Formula & System & Method & Remark & Core-level Cu 2p3/2 binding energy (from the Fermi level, calibrated to one measured line) [eV] & Core-level Cu 2p3/2 binding-energy shift (relative to the substrate's own line) [eV] & Initial-state part of the Cu 2p3/2 shift (relative to the substrate's own line) [eV] & Final-state (screening) part of the Cu 2p3/2 shift (relative to the substrate's own line) [eV] \\
\hline
bare Cu(100) & surface Cu atom (bonded to 8 Cu, and to C of the adsorbate; level with the adsorbate-free surface's top heavy atom; one of 4 alike) beside reacted Mo(CO)6 (split into C5MoO5 (on Cu) and CO (on Cu)), coverage 0.99 per nm² & r²SCAN ΔSCF on r²SCAN+rVV10 geometries & its lab check passed, but had no case like this; other products may be lower & 932.91 & 0.10 & 0.00 & 0.10 \\